Computed values

α-molybdenum disilicide, biaxially strained by +1% in the (110) plane by DFT (PBE) → lattice strain Δd/d_0 of the (110) planes -0.335 %
tetragonal diplatinum silicide, biaxially strained by +1.2% in the (110) plane by DFT (PBEsol) → lattice strain Δd/d_0 of the (110) planes -0.688 %
ZrTiS4 [I-4m2], biaxially strained by -1% in the (110) plane by DFT (PBEsol) → lattice strain Δd/d_0 of the (110) planes 0.797 %
VMnP [P4/nmm], biaxially strained by +1% in the (110) plane by DFT (PBE) → lattice strain Δd/d_0 of the (110) planes -0.469 %
CaTl2Si2 [P4mm], +1% biaxial strain in the (110) plane by DFT (PBEsol) → lattice strain Δd/d_0 of the (110) planes -0.593 %
tetragonal barium peroxide [I4/mmm], biaxially strained by -1% in the (110) plane by DFT (PBE) → lattice strain Δd/d_0 of the (110) planes 0.654 %
BFN [P4/mmm], biaxially strained by -1% in the (110) plane by DFT (PBEsol) (remark: not the ground state) → lattice strain Δd/d_0 of the (110) planes 0.611 %
Pb2TiSnO6 [I4/m], biaxially strained by +0.5% in the (110) plane by DFT-LDA → lattice strain Δd/d_0 of the (110) planes -0.394 %
InAlSb2 [P-4m2], biaxially strained by +2% in the (110) plane by DFT (PBEsol) → lattice strain Δd/d_0 of the (110) planes -2.118 %
Ba2ZrSnO6 [P4/mmm], biaxially strained by -1.2% in the (110) plane by DFT (PBEsol) → lattice strain Δd/d_0 of the (110) planes 0.725 %
SrPbRu2O6 [I-42m], biaxially strained by -0.5% in the (110) plane by DFT (PBEsol) → lattice strain Δd/d_0 of the (110) planes 0.446 %
Ba2ZrTiO6 [P4/mmm], biaxially strained by +3% in the (110) plane by DFT (PBE) → lattice strain Δd/d_0 of the (110) planes -1.708 %
CuNi4GaSe8 [F-43m], biaxially strained by +1.5% in the (110) plane by DFT (PBEsol) (remark: doubtful) → lattice strain Δd/d_0 of the (110) planes -1.553 %
CuAu-ordered GaAlN2, biaxially strained by -1.5% in the (110) plane by DFT (PBEsol) → lattice strain Δd/d_0 of the (110) planes 1.582 %
MnFeNi6 [P4/mmm], biaxially strained by +1.2% in the (110) plane by DFT (PBEsol) → lattice strain Δd/d_0 of the (110) planes -0.744 %
Hf2ZrNbO8 [P-4m2], biaxially strained by +0.5% in the (110) plane by DFT (PBEsol) → lattice strain Δd/d_0 of the (110) planes -0.247 %